First-principles data

formula; system; theory; remark; result
SiON wet-etch step in which H3PO4 cleaves the Si-O bond of the model cluster Si(NHSiH3)2(OH)-OSiH3 in water; associative pathway, 3 additional explicit waters, etchant concentration 1 mol/L; ωB97M-V/SMD//B3LYP-D4; this method missed its lab check; "Gibbs free energy of the third intermediate (adduct) relative to the separated reactants at 25 °C 18.8 kJ mol⁻¹; fourth transition-state free energy with respect to infinitely separated reactants (2 hydrogen transfers, 25 °C) 28.6 kJ mol⁻¹; relative Gibbs energy of intermediate 4 (adduct, 25 °C, separated reactants taken as zero) 6.3 kJ mol⁻¹; Gibbs energy of the fifth transition state relative to the separated reactants (Si-O breaks and H transfer, 25 °C) 59.5 kJ/mol; G(product complex) − G(separated reactants) at 25 °C 28.0 kJ mol⁻¹"
Si-Si bond cleavage in SiH2(OH)-Si(OH)3 (a cluster model of silicon) by HF2⁻ in aqueous solution; associative pathway, 3 additional explicit waters, etchant concentration 1 mol/L; PBE0-D3(BJ)/SMD//B3LYP-D4; this method missed its lab check; "ΔG(INT3) vs. separated reactants (bond broken, new group on the center, 25 °C) 71.7 kJ mol⁻¹; Gibbs energy of the fourth intermediate relative to the separated reactants (with the bond broken and a new group on the center, 25 °C) 69.5 kJ/mol; free energy of TS5 (2 H transfers) relative to isolated reactants at 25 °C 62.0 kJ mol⁻¹; G(product complex) − G(separated reactants) at 25 °C -123.0 kJ mol⁻¹"
aqueous cleavage of the In-O bond of In(OH)2(H2O)-OZn(OH)(H2O)2 (a cluster model of an oxide of In, Ga, Zn or Sn, such as IGZO or ITO) by H2O2 (keeping its O-O bond); microsolvated by 3 extra waters, 1 mol/L etchant, metal binds the entering ligand first; ωB97M-V/SMD//B3LYP-D4; "this method missed its lab check; includes the metal's uptake of water; the metal may hold too few waters; forms with a further bridge, which can be much lower, were left out"; "Gibbs free energy of the third intermediate (bond intact, new non-water ligand on the metal) relative to the separated reactants at 25 °C 23.3 kJ mol⁻¹; ΔG(TS4) vs. separated reactants (In–O cleavage, 25 °C) 37.5 kJ mol⁻¹; G(product complex) − G(separated reactants) at 25 °C 21.5 kJ mol⁻¹"
the aqueous cleavage of the Zr-O bond of Zr(OH)3-OSi(OH)3 (a cluster model of a silicate of Zr) by H2O2 (keeping its O-O bond); 3 further explicit waters, etchant at 1 mol/L, a path on which the metal first binds the new group; ωB97M-V/SMD//B3LYP-D4; "this method missed its lab check; includes the metal's uptake of water; the metal may hold too few waters; forms with a further bridge, which can be much lower, were left out"; "Gibbs free energy of the third intermediate (bond intact, new non-water ligand on the metal) relative to the separated reactants at 25 °C -16.4 kJ mol⁻¹; ΔG(TS4) vs. separated reactants (Zr–O cleavage, 25 °C) -0.3 kJ mol⁻¹; G(product complex) − G(separated reactants) at 25 °C -7.8 kJ mol⁻¹"
HF2⁻-induced splitting of Ge(OH)3-SnH3 (GeSn model cluster) at its Ge–Sn bond under aqueous conditions; associative pathway, 3 additional explicit waters, etchant concentration 1 mol/L; PBE0-D3(BJ)/SMD//B3LYP-D4; this method missed its lab check; "ΔG(INT3) vs. separated reactants (bond broken, new group on the center, 25 °C) 86.6 kJ mol⁻¹; fourth transition-state free energy with respect to infinitely separated reactants (2 hydrogen transfers, 25 °C) 98.8 kJ mol⁻¹; G(product complex) − G(separated reactants) at 25 °C 18.9 kJ mol⁻¹"
attack by H2O2, with retention of its O–O bond, that ruptures the Ti–O bond of a Ti(OH)3-OTi(OH)3 cluster representing TiO2 in aqueous medium; microsolvated by 3 extra waters, 1 mol/L etchant, metal binds the entering ligand first; ωB97M-V/SMD//B3LYP-D4; "this method missed its lab check; includes the metal's uptake of water; the metal may hold too few waters; forms with a further bridge, which can be much lower, were left out"; "Gibbs free energy of the third intermediate (bond intact, new non-water ligand on the metal) relative to the separated reactants at 25 °C -30.4 kJ mol⁻¹; fourth transition-state free energy with respect to infinitely separated reactants (hydrogen transfer, 25 °C) 21.6 kJ mol⁻¹; Gibbs energy of the fourth intermediate relative to the separated reactants (with the bond whole and a new group other than water on the metal, 25 °C) -14.8 kJ/mol; Gibbs energy change from the separated reactants to the fifth transition state (Ti–O bond rupture) at 25 °C 22.2 kJ mol⁻¹; G(product complex) − G(separated reactants) at 25 °C -3.2 kJ mol⁻¹"
the aqueous cleavage of the Si-N bond of Si(NH2)F2-N(SiH3)2 (a cluster model of silicon nitride) by HF with H3O⁺; 3 further explicit waters, etchant at 1 mol/L, its parts already together, associative path; ωB97M-V/C-PCM//B3LYP-D4; this method missed its lab check; "Gibbs free energy of the third intermediate (adduct) relative to the separated reactants at 25 °C -91.5 kJ mol⁻¹; fourth transition-state free energy with respect to infinitely separated reactants (hydrogen transfer, 25 °C) -69.6 kJ mol⁻¹; relative Gibbs energy of intermediate 4 (adduct, 25 °C, separated reactants taken as zero) -78.8 kJ mol⁻¹; Gibbs energy change from the separated reactants to the fifth transition state (Si–N bond rupture) at 25 °C -41.1 kJ mol⁻¹; G(product complex) − G(separated reactants) at 25 °C -86.8 kJ mol⁻¹"
cleavage of the Si–N bond of the silicon nitride cluster model Si(NH2)2F-NHSiH3 by HCl in aqueous solution; associative reaction path, 1 M etchant as a preformed complex, 3 added explicit waters; LC-ωPBE-D3(BJ)/SMD//B3LYP-D4; this method missed its lab check; "Gibbs free energy of the third intermediate (adduct) relative to the separated reactants at 25 °C -65.3 kJ mol⁻¹; Gibbs free energy of TS4 (Si–Cl bond formation) relative to the separated reactants at 25 °C 6.5 kJ mol⁻¹; relative Gibbs energy of intermediate 4 (adduct, 25 °C, separated reactants taken as zero) -18.4 kJ mol⁻¹; Gibbs energy change from the separated reactants to the fifth transition state (Si–N bond rupture) at 25 °C 11.4 kJ mol⁻¹; G(product complex) − G(separated reactants) at 25 °C -37.2 kJ mol⁻¹"
aqueous cleavage of the Si-Si bond of Si(OSiH3)3-SiH3 (a cluster model of silicon under its native oxide) by water; in neat water with 3 additional explicit waters, associative route; ωB97M-V/C-PCM//B3LYP-D4; this method missed its lab check; "ΔG(INT3) vs. separated reactants (bond broken, new group on the center, 25 °C) 96.6 kJ mol⁻¹; G(product complex) − G(separated reactants) at 25 °C -93.0 kJ mol⁻¹"
HF-induced splitting of Si(NH2)3-NHCH3 (SiCN model cluster) at its Si–N bond with H3O⁺ as co-reactant under aqueous conditions; associative reaction path, 1 M etchant as a preformed complex, 3 added explicit waters; ωB97M-V/C-PCM//B3LYP-D4; this method missed its lab check; "Gibbs free energy of the third intermediate (adduct) relative to the separated reactants at 25 °C -129.1 kJ mol⁻¹; Gibbs free energy of TS4 (Si–F bond formation) relative to the separated reactants at 25 °C -93.0 kJ mol⁻¹; relative Gibbs energy of intermediate 4 (adduct, 25 °C, separated reactants taken as zero) -172.5 kJ mol⁻¹; Gibbs energy change from the separated reactants to the fifth transition state (Si–N bond rupture) at 25 °C -134.4 kJ mol⁻¹; G(product complex) − G(separated reactants) at 25 °C -217.2 kJ mol⁻¹"
HF2⁻-induced splitting of ZrF3-OZr(OH)3 (ZrO2 model cluster) at its Zr–O bond under aqueous conditions; microsolvated by 3 extra waters, 1 mol/L etchant, metal binds the entering ligand first; LC-ωPBE-D3(BJ)/SMD//B3LYP-D4; "this method missed its lab check; includes the metal's uptake of water; the metal may hold too few waters; forms with a further bridge, which can be much lower, were left out"; "Gibbs free energy of the third intermediate (bond intact, new non-water ligand on the metal) relative to the separated reactants at 25 °C -169.6 kJ mol⁻¹; ΔG(TS4) vs. separated reactants (Zr–O cleavage, 25 °C) -118.1 kJ mol⁻¹; G(product complex) − G(separated reactants) at 25 °C -156.3 kJ mol⁻¹"
aqueous Si–N bond cleavage in Si(NHSiH3)2(NH2)-NH2 (Si3N4 cluster model) by H2O with the assistance of H3PO4; associative pathway, 3 additional explicit waters, etchant concentration 1 mol/L; ωB97M-V/SMD//B3LYP-D4; this method missed its lab check; "Gibbs free energy of the third intermediate (adduct) relative to the separated reactants at 25 °C -19.8 kJ mol⁻¹; fourth transition-state free energy with respect to infinitely separated reactants (hydrogen transfer, 25 °C) -19.6 kJ mol⁻¹; relative Gibbs energy of intermediate 4 (adduct, 25 °C, separated reactants taken as zero) -31.1 kJ mol⁻¹; Gibbs energy change from the separated reactants to the fifth transition state (Si–O bond rupture) at 25 °C -1.6 kJ mol⁻¹; ΔG for forming the fifth intermediate, an adduct, from the separate reactants at 25 °C -43.7 kJ mol⁻¹; ΔG(TS6, Si–N cleavage) vs. separated reactants at 25 °C -19.9 kJ mol⁻¹"
cleavage of the Si–N bond of the silicon nitride cluster model Si(NH2)3-N(SiH3)2 by H3PO4 in aqueous solution; associative pathway, 3 additional explicit waters, etchant concentration 1 mol/L; PBE0-D3(BJ)/SMD//B3LYP-D4; this method missed its lab check; "Gibbs free energy of the third intermediate (adduct) relative to the separated reactants at 25 °C -37.4 kJ mol⁻¹; Gibbs energy of the fourth transition state relative to the separated reactants (Si-O forms and H transfer, 25 °C) -15.5 kJ/mol; relative Gibbs energy of intermediate 4 (adduct, 25 °C, separated reactants taken as zero) -101.1 kJ mol⁻¹; free energy of TS5 (2 H transfers) relative to isolated reactants at 25 °C -37.1 kJ mol⁻¹; ΔG for forming the fifth intermediate, an adduct, from the separate reactants at 25 °C -48.5 kJ mol⁻¹; ΔG(TS6, Si–N cleavage) vs. separated reactants at 25 °C -38.5 kJ mol⁻¹"
Ge–O bond cleavage in Ge(OH)2F-OGe(OH)3 (a cluster model of GeO2) by F⁻ in aqueous solution; associative pathway, 3 additional explicit waters, etchant concentration 1 mol/L; ωB97M-V/SMD//B3LYP-D4; this method missed its lab check; "Gibbs free energy of the third intermediate (adduct) relative to the separated reactants at 25 °C 2.9 kJ mol⁻¹; ΔG(TS4) vs. separated reactants (Ge–O cleavage, 25 °C) 4.0 kJ mol⁻¹; G(product complex) − G(separated reactants) at 25 °C -26.0 kJ mol⁻¹"
the aqueous cleavage of the Si-O bond of SiF3-OB(OH)3⁻ (a cluster model of borosilicate glass) by acid hydrolysis with H3O⁺; 3 further explicit waters, etchant at 1 mol/L, associative path; ωB97M-V/C-PCM//B3LYP-D4; this method missed its lab check; "Gibbs free energy of the third intermediate (adduct) relative to the separated reactants at 25 °C -14.1 kJ mol⁻¹; ΔG(TS4) vs. separated reactants (Si–O cleavage, 25 °C) 0.2 kJ mol⁻¹; G(product complex) − G(separated reactants) at 25 °C -7.8 kJ mol⁻¹"
aqueous Si–N bond cleavage in Si(NHSiH3)2(OH)-NHSiH3 (Si3N4 cluster model) by H2O with the assistance of H2SO4; associative reaction path, 1 M etchant as a preformed complex, 3 added explicit waters; ωB97M-V/SMD//B3LYP-D4; this method missed its lab check; "Gibbs free energy of the third intermediate (adduct) relative to the separated reactants at 25 °C 1.0 kJ mol⁻¹; ΔG(TS4) vs. separated reactants (Si–N cleavage, 25 °C) 11.6 kJ mol⁻¹; G(product complex) − G(separated reactants) at 25 °C -38.6 kJ mol⁻¹"
reaction of SiH(NH2)2-NHSiH3 (H-rich nitride or polysilazane model cluster) with HF2⁻ in water to break the Si–N bond; associative pathway, 3 additional explicit waters, etchant concentration 1 mol/L; DLPNO-CCSD(T)/CBS//B3LYP-D4 plus ωB97M-V/SMD solvation; this method missed its lab check; "Gibbs free energy of the third intermediate (adduct) relative to the separated reactants at 25 °C 21.6 kJ mol⁻¹; ΔG(TS4) vs. separated reactants (Si–N cleavage, 25 °C) 33.4 kJ mol⁻¹; G(product complex) − G(separated reactants) at 25 °C -43.4 kJ mol⁻¹"
cleavage of the Si–N bond of the silicon nitride cluster model SiF3-N(SiH3)2 by HCl in aqueous solution; associative reaction path, 1 M etchant as a preformed complex, 3 added explicit waters; ωB97M-V/C-PCM//B3LYP-D4; this method missed its lab check; "Gibbs free energy of the third intermediate (adduct) relative to the separated reactants at 25 °C 20.9 kJ mol⁻¹; Gibbs energy of the fourth transition state relative to the separated reactants (Si-Cl forms and H transfer, 25 °C) 58.7 kJ/mol; relative Gibbs energy of intermediate 4 (adduct, 25 °C, separated reactants taken as zero) 42.2 kJ mol⁻¹; Gibbs energy change from the separated reactants to the fifth transition state (Si–N bond rupture) at 25 °C 56.1 kJ mol⁻¹; G(product complex) − G(separated reactants) at 25 °C 2.5 kJ mol⁻¹"
aqueous etch step in which acetic acid breaks the In-P bond of the InP model cluster In(OH)2(H2O)-PH2; microsolvated by 3 extra waters, 1 mol/L etchant, metal binds the entering ligand first; r2SCAN-D4/SMD//B3LYP-D4; "this method missed its lab check; includes the metal's uptake of water; the metal may hold too few waters"; "Gibbs free energy of the third intermediate (bond intact, new non-water ligand on the metal) relative to the separated reactants at 25 °C -15.9 kJ mol⁻¹; G(product complex) − G(separated reactants) at 25 °C -6.9 kJ mol⁻¹"
aqueous-phase hydrolysis by H2O of the Si–O bond of the SiO_xN_y model cluster Si(NH2)2(OH)-OSiH3; in neat water with 3 additional explicit waters, associative route; ωB97M-V/C-PCM//B3LYP-D4; this method missed its lab check; "Gibbs free energy of the third intermediate (adduct) relative to the separated reactants at 25 °C -19.6 kJ mol⁻¹; ΔG(TS4) vs. separated reactants (Si–O cleavage, 25 °C) 42.0 kJ mol⁻¹; G(product complex) − G(separated reactants) at 25 °C -10.4 kJ mol⁻¹"
aqueous Si–N bond cleavage in Si(NH2)2F-NHSiH3 (Si3N4 cluster model) by H2O with the assistance of H3PO4; associative pathway, 3 additional explicit waters, etchant concentration 1 mol/L; LC-ωPBE-D3(BJ)/SMD//B3LYP-D4; this method missed its lab check; "Gibbs free energy of the third intermediate (adduct) relative to the separated reactants at 25 °C -59.9 kJ mol⁻¹; fourth transition-state free energy with respect to infinitely separated reactants (2 hydrogen transfers, 25 °C) -59.9 kJ mol⁻¹; relative Gibbs energy of intermediate 4 (adduct, 25 °C, separated reactants taken as zero) -70.7 kJ mol⁻¹; Gibbs energy change from the separated reactants to the fifth transition state (Si–O bond rupture) at 25 °C -4.2 kJ mol⁻¹; ΔG for forming the fifth intermediate, an adduct, from the separate reactants at 25 °C -53.2 kJ mol⁻¹; Gibbs energy of the sixth transition state relative to the separated reactants (Si-O forms, 25 °C) -12.7 kJ/mol"
aqueous cleavage of the Hf-O bond of Hf(OH)3-OZr(OH)3 (a cluster model of doped or mixed HfO2) by H3PO4; microsolvated by 3 extra waters, 1 mol/L etchant, metal binds the entering ligand first; PBE0-D3(BJ)/SMD//B3LYP-D4; "this method missed its lab check; includes the metal's uptake of water; the metal may hold too few waters; forms with a further bridge, which can be much lower, were left out"; "Gibbs free energy of the third intermediate (bond intact, new non-water ligand on the metal) relative to the separated reactants at 25 °C -118.2 kJ mol⁻¹; Gibbs energy of the fourth intermediate relative to the separated reactants (with the bond whole and a new group other than water on the metal, 25 °C) -78.8 kJ/mol; G(product complex) − G(separated reactants) at 25 °C -53.0 kJ mol⁻¹"
Si-Si bond cleavage in SiH2(OH)-SiF3 (a cluster model of silicon) by HF2⁻ in aqueous solution; associative pathway, 3 additional explicit waters, etchant concentration 1 mol/L; DLPNO-CCSD(T)/CBS//B3LYP-D4 plus ωB97M-V/SMD solvation; this method missed its lab check; "ΔG(INT3) vs. separated reactants (bond broken, new group on the center, 25 °C) 17.5 kJ mol⁻¹; G(product complex) − G(separated reactants) at 25 °C -120.1 kJ mol⁻¹"
solution-phase oxidation by HO2⁻ of the Ge–Si linkage in Ge(SiH3)(OH)2–SiH3 (a cluster mimicking SiGe, with water as solvent); 2 additional explicit water molecules, 1 M etchant, stepwise oxidation; ωB97M-V/C-PCM//B3LYP-D4; this method missed its lab check; "Gibbs energy of the third intermediate relative to the separated reactants (with the bond broken and nothing in its place, 25 °C) -33.8 kJ/mol; Gibbs energy of the fourth transition state relative to the separated reactants (Ge-O forms and O-O breaks, 25 °C) 9.8 kJ/mol; G(product complex) − G(separated reactants) at 25 °C -470.2 kJ mol⁻¹"
Si–N bond cleavage by aqueous OH⁻ in the silicon nitride cluster model Si(NH2)(OH)2-NH2; associative pathway, 3 additional explicit waters, etchant concentration 1 mol/L; PBE0-D3(BJ)/SMD//B3LYP-D4; this method missed its lab check; "Gibbs free energy of the third intermediate (adduct) relative to the separated reactants at 25 °C 5.7 kJ mol⁻¹; fourth transition-state free energy with respect to infinitely separated reactants (hydrogen transfer, 25 °C) 22.2 kJ mol⁻¹; relative Gibbs energy of intermediate 4 (adduct, 25 °C, separated reactants taken as zero) 13.2 kJ mol⁻¹; ΔG for forming the fifth intermediate, an adduct, from the separate reactants at 25 °C 10.4 kJ mol⁻¹; G(product complex) − G(separated reactants) at 25 °C -49.7 kJ mol⁻¹"
aqueous cleavage of the Si-O bond of SiF3-OH by OH⁻; associative pathway, 3 additional explicit waters, etchant concentration 1 mol/L; ωB97M-V/C-PCM//B3LYP-D4; this method missed its lab check; "Gibbs free energy of the third intermediate (adduct) relative to the separated reactants at 25 °C -46.1 kJ mol⁻¹; ΔG(TS4) vs. separated reactants (Si–O cleavage, 25 °C) -46.3 kJ mol⁻¹; G(product complex) − G(separated reactants) at 25 °C -83.1 kJ mol⁻¹"
the aqueous cleavage of the Si-O bond of Si(OH)2F-OSi(OH)3 (a cluster model of SiO2) by water (helped by H2SO4); 3 further explicit waters, etchant at 1 mol/L, its parts already together, associative path; ωB97M-V/C-PCM//B3LYP-D4; this method missed its lab check; "Gibbs free energy of the third intermediate (adduct) relative to the separated reactants at 25 °C 51.2 kJ mol⁻¹; ΔG(TS4) vs. separated reactants (Si–O cleavage, 25 °C) 52.8 kJ mol⁻¹; G(product complex) − G(separated reactants) at 25 °C 22.8 kJ mol⁻¹"
aqueous cleavage of the Si-O bond of SiF3-OAs(OH)2 (a cluster model of arsenic-doped oxide) by F⁻; associative pathway, 3 additional explicit waters, etchant concentration 1 mol/L; LC-ωPBE-D3(BJ)/SMD//B3LYP-D4; this method missed its lab check; "Gibbs free energy of the third intermediate (adduct) relative to the separated reactants at 25 °C -6.1 kJ mol⁻¹; ΔG(TS4) vs. separated reactants (Si–O cleavage, 25 °C) -0.9 kJ mol⁻¹; G(product complex) − G(separated reactants) at 25 °C -22.1 kJ mol⁻¹"
the aqueous cleavage of the Y-O bond of Y(OH)2(H2O)-OSi(OH)3 (a cluster model of a silicate of Y) by H2O2 (keeping its O-O bond); 3 further explicit waters, etchant at 1 mol/L, a path on which the metal first binds the new group; r2SCAN-D4/SMD//B3LYP-D4; "this method missed its lab check; includes the metal's uptake of water; the metal may hold too few waters; forms with a further bridge, which can be much lower, were left out"; "Gibbs free energy of the third intermediate (bond intact, new non-water ligand on the metal) relative to the separated reactants at 25 °C -48.7 kJ mol⁻¹; ΔG(TS4) vs. separated reactants (Y–O cleavage, 25 °C) -23.8 kJ mol⁻¹; G(product complex) − G(separated reactants) at 25 °C -47.6 kJ mol⁻¹"
the aqueous cleavage of the Ti-O bond of Ti(OH)3-OTi(OH)3 (a cluster model of TiO2) by HF2⁻; 3 further explicit waters, etchant at 1 mol/L, a path on which the metal first binds the new group; LC-ωPBE-D3(BJ)/SMD//B3LYP-D4; "this method missed its lab check; includes the metal's uptake of water; the metal may hold too few waters; forms with a further bridge, which can be much lower, were left out"; "Gibbs free energy of the third intermediate (bond intact, new non-water ligand on the metal) relative to the separated reactants at 25 °C -26.3 kJ mol⁻¹; ΔG(TS4) vs. separated reactants (Ti–O cleavage, 25 °C) -5.0 kJ mol⁻¹; G(product complex) − G(separated reactants) at 25 °C -25.0 kJ mol⁻¹"
the aqueous cleavage of the Si-N bond of Si(OH)3-NHSiH3 (a cluster model of silicon nitride) by NH3; 3 further explicit waters, etchant at 1 mol/L, associative path; DLPNO-CCSD(T)/CBS//B3LYP-D4 plus ωB97M-V/SMD solvation; this method missed its lab check; "Gibbs free energy of the third intermediate (adduct) relative to the separated reactants at 25 °C 54.4 kJ mol⁻¹; ΔG(TS4) vs. separated reactants (Si–N cleavage, 25 °C) 78.2 kJ mol⁻¹; G(product complex) − G(separated reactants) at 25 °C 37.7 kJ mol⁻¹"
cleavage of the Si–N bond of the silicon nitride cluster model Si(NH2)2F-NHSiH3 by HF in aqueous solution; associative pathway, 3 additional explicit waters, etchant concentration 1 mol/L; r2SCAN-D4/SMD//B3LYP-D4; this method missed its lab check; "Gibbs free energy of the third intermediate (adduct) relative to the separated reactants at 25 °C -87.7 kJ mol⁻¹; relative Gibbs energy of intermediate 4 (adduct, 25 °C, separated reactants taken as zero) -49.2 kJ mol⁻¹; G(TS5) − G(separated reactants) for H transfer at 25 °C -46.3 kJ mol⁻¹; ΔG for forming the fifth intermediate, an adduct, from the separate reactants at 25 °C -52.7 kJ mol⁻¹; ΔG(TS6, Si–N cleavage) vs. separated reactants at 25 °C -36.5 kJ mol⁻¹; G(product complex) − G(separated reactants) at 25 °C -115.2 kJ mol⁻¹"